Computed values

| formula | case | method | remark | shortest Zr-N distance from the solute [Å] | shortest Zr-Mo distance from the solute [Å] | shortest Zr-Ti distance from the solute [Å] | Bader charge of the Zr solute [e] | Hirshfeld magnetic moment of the Zr solute [μB] | Voronoi volume of the Zr solute [Å³] |
|---|---|---|---|---|---|---|---|---|---|
| Zr at the Mo(001)/TiN(001) coincidence interface | preferred site, area per solute 0.79 nm², surface cell ratio 8:9, relative rotation 45°, residual TiN strain -0.7% / -0.7% | DFT-r2SCAN | an idealized interface, with no sites tried inside the TiN | 2.35 | 2.88 | 3.17 | 1.46 | 0.00 | 18.5 |